Simulation summary

Calculations on tetragonal Ga2NiSe4 (space group #121) ((001) plane strained biaxially by +0.5%) with SevenNet-0 (machine-learned potential) yield an elastic strain energy of 0.192 meV/atom and a mean in-plane normal stress in the tension-positive convention of 0.260 GPa.

Calculations on orthorhombic TiZrHf2O8 (space group #21) ((001) plane strained biaxially by +0.5%) with r²SCAN yield an elastic strain energy of 0.411 meV/atom and a mean in-plane normal stress in the tension-positive convention of 0.972 GPa.

Calculations on a 2D sheet of ordered SnS1.5Se0.5 (uniaxial strain εxx = +1.5%, x ∥ shortest lattice vector) with MACE-MPA-0 (machine-learned potential) yield an elastic strain energy of 1.607 meV/atom and a uniaxial stress (tension positive) of 0.833 N/m.

Calculations on cubic CoHfSi (space group #216) ((110) plane strained biaxially by -1.5%) with PET-OMat-S (machine-learned potential) yield an elastic strain energy of 5.182 meV/atom and a mean in-plane normal stress in the tension-positive convention of -3.430 GPa.

With MACE-MPA-0 (machine-learned potential), we obtain for monoclinic SnMgO2 (space group #11) (uniaxially strained by -0.5% along [010]) an elastic strain energy of 0.062 meV/atom and an axial stress under uniaxial loading (tensile positive) of -0.238 GPa.

With PET-OMat-S (machine-learned potential), we obtain for hexagonal AcN (space group #186) (+1.5% (0001) biaxial strain, out-of-plane dimension fixed) an elastic strain energy of 6.068 meV/atom and a mean in-plane normal stress in the tension-positive convention of 2.506 GPa.

With CHGNet 0.3.0 (machine-learned potential), we obtain for rhombohedral Bi2GaScO6 (space group #146) (uniaxially strained by -0.8% along [11-20]) an elastic strain energy of 0.224 meV/atom and an axial stress under uniaxial loading (tensile positive) of -0.715 GPa.

With PBE+D3, we obtain for GaAlAsSb (space group R3m) (+2% biaxial strain in the (10-10) plane) an elastic strain energy of 7.261 meV/atom and a mean in-plane normal stress in the tension-positive convention of 2.240 GPa.

Calculations on monoclinic Ni2Pt2GeSi3 (space group #6) (+1.6% (100) biaxial strain, out-of-plane dimension fixed) with GGA-PBE (remark: doubtful) yield an elastic strain energy of 7.532 meV/atom.

With GFN1-xTB (tight binding), we obtain for monoclinic Ni5CoIr2Si8 (space group #6) (uniaxially strained by +2% along [010]) (remark: doubtful: it relaxed to a cell whose proportions differ from the given one's by over 8%) an elastic strain energy of 1.610 meV/atom and an axial stress under uniaxial loading (tensile positive) of 1.701 GPa.

With PET-OMat-S (machine-learned potential), we obtain for hexagonal TiO2 (space group #180) ((10-10) plane strained biaxially by +2%) an elastic strain energy of 4.194 meV/atom and a mean in-plane normal stress in the tension-positive convention of 1.734 GPa.

With MACE-MPA-0 (machine-learned potential), we obtain for orthorhombic WTaN2 (space group #25) ((001) plane strained biaxially by -1.5%) an elastic strain energy of 10.63 meV/atom and a mean in-plane normal stress in the tension-positive convention of -11.22 GPa.